First-principles data

Rb2NaMnO4 in P21/m | PBEsol | largest atomic spin magnetic moment: 1.444 Bohr magnetons
WSe3O12 in R-3 | r2SCAN | volumetric mass density: 6.256 g/cm^3 | mean nearest-neighbour distance: 1.804 Å | a: 4.753 Å | lattice parameter c: 24.94 Å | average bond length from W to its 6 closest atoms: 1.902 Å | average bond length from Se to its 6 closest atoms: 1.807 Å
FePt<sub>2</sub>Ni(100) surface in I-4m2, 5.6 Å film | AM05 | E<sub>vac</sub> − E<sub>F</sub>: 4.78 eV
Cd<sub>6</sub>HgSe<sub>7</sub> in R3m, neutral Li<sub>i</sub>, 42-atom cell, from the pure elements | PET-MAD-S 1.6 (machine-learned potential) | E<sub>f</sub>: -1.24 eV
LaN<sub>2</sub> in I4/mmm | PBEsol | mean density of states in a window of roughly ±0.4 eV centred on E<sub>F</sub>: 0.579 states/eV per atom
SrMoO4 in P21/c | HSE06 | a: 7.154 Å | b-axis lattice constant: 7.553 Å | lattice parameter c: 8.788 Å | angle between the a and c axes of the conventional cell: 126.9 °
HgGaAlS<sub>3</sub>Se in P1 | r2SCAN | harmonic average of the effective mass of holes over crystal directions: 0.479 m₀
Rb<sub>2</sub>NaRhBr<sub>6</sub>, (10-10)-oriented slab, about 13 Å thick (on the ordered crystal's own axes), with Tl for the outermost Rb | r2SCAN | IP: 6.17 eV
CaCu<sub>4</sub>Zn<sub>2</sub>, (101)-oriented slab, about 8 Å thick (on the ordered crystal's own axes), with Mn for the outermost Cu | PBEsol | mean nearest-neighbour distance: 2.510 Å | thickness between the outermost atoms: 6.499 Å | substituent–host nearest-neighbor distance in the film: 2.581 Å
Zr<sub>3</sub>Pd<sub>4</sub>Sb<sub>4</sub> in P1, neutral Zr<sub>i</sub>, 33-atom cell | r²SCAN+SOC | mean density of states in a window of roughly ±0.4 eV centred on E<sub>F</sub>: 0.416 states/eV per atom
dibarium silicide (Ba<sub>2</sub>Si) in Pnma, (010) slab, 7.9 Å film | PBEsol | electron affinity χ: 2.22 eV
Sc2AgGa in Fm-3m | vdW-DF | mean density of states in a window of roughly ±0.4 eV centred on E<sub>F</sub>: 0.836 states/eV per atom
MoCuAl<sub>4</sub> in P4/mmm, Fe<sub>Cu</sub>, 1 in 4 | PBEsol | mean density of states in a window of roughly ±0.4 eV centred on E<sub>F</sub>: 0.600 states/eV per atom | spin polarization P close to the Fermi level: -2.60 % | total magnetic moment per cell: 0.285 Bohr magnetons | largest atomic spin magnetic moment: 0.205 Bohr magnetons
Fe4Pt in I4/m | MACE-MPA-0 (machine-learned potential) | ΔE<sub>f</sub>: -0.06 eV per atom
BeCdHg<sub>2</sub>Te<sub>4</sub> in I-4 | PBEsol | ΔE<sub>f</sub>: -0.24 eV per atom
MnTe<sub>2</sub>S<sub>6</sub> in C2/m, nanosheet, 1 layer | HSEsol | largest atomic spin magnetic moment: 3.380 Bohr magnetons
Pt<sub>2</sub>Pd<sub>2</sub>Ni<sub>5</sub>(100) surface in C2/m, 5.2 Å film | EAM (force field) | γ<sub>surf</sub>: 1.94 J/m^2
PbFCl-type NdSeF | PBEsol | net magnetic moment μ: 1.00 μB/atom
Co<sub>9</sub>B<sub>2</sub>Si<sub>4</sub> in I-42m, neutral V<sub>Si</sub>, 30-atom cell | r²SCAN+rVV10 | mean density of states in a window of roughly ±0.4 eV centred on E<sub>F</sub>: 0.570 states/eV per atom | spin polarization P close to the Fermi level: -36.13 % | total magnetic moment per cell: 16.29 Bohr magnetons | largest atomic spin magnetic moment: 1.519 Bohr magnetons
ScAuSnS<sub>2</sub>Se(010) surface in Cmcm, 7.0 Å film | PBEsol | electron affinity χ: 3.89 eV
HfSnS<sub>3</sub>Te in Cm | HSE06+D3(BJ) | mean density of states in a window of roughly ±0.4 eV centred on E<sub>F</sub>: 0.036 states/eV per atom
Sr<sub>3</sub>MgAg<sub>8</sub> in Cm, neutral Sr<sub>i</sub>, 36-atom cell | r2SCAN (remark: doubtful: a label or description may not fit the structure that was computed) | mean density of states in a window of roughly ±0.4 eV centred on E<sub>F</sub>: 0.467 states/eV per atom
potassium dichromate (K<sub>2</sub>Cr<sub>2</sub>O<sub>7</sub>) in C2/c, W<sub>Cr</sub>, 1 in 8 | rSCAN (remark: doubtful: it includes the strain energy of another functional's geometry) | ΔE<sub>sub</sub>: -1.98 eV
IrRh<sub>5</sub>Pt<sub>4</sub> in P4/mmm | HSE06 (remark: doubtful: it includes the strain energy of another functional's geometry) | ΔE<sub>f</sub>: -0.03 eV per atom